- diamond cubic elemental silicon in #227, single vacancy paired with an interstitial oxygen atom (Va_Si–O_i), charge +1, spin 1/2, about C2v symmetry, nucleus: Si with 4 Si at 2.36 Å, 5.74 Å from the atom with the most spin, mean of 4 alike: DFT-HSE06 (remark: the isotropic part lacks core polarization) ²⁹Si isotropic hf coupling (A_xx + A_yy + A_zz)/3 -11.9 MHz, axial component b of the ²⁹Si hyperfine tensor (A∥ = a + 2b) -1.38 MHz